First-principles data

Formula & Space group & System & Functional & Remark & Distance from As to each of its 6th through 7th closest Si neighbors [angstrom] & As–Si stretching force constant for the 6th to 7th nearest Si atoms [eV/Å²] \\
\hline
diamond cubic Si & Fd$\bar{3}$m & interstitial arsenic, charge state +1 & PBEsol & from a small supercell, whose images affect the defect strongly & 3.03 & 0.9 \\